First-principles data

Calculations on Ba2BiTaO6 in C2/m with PBEsol yield a total energy with respect to the Pmm2 structure of -128.8 meV per atom.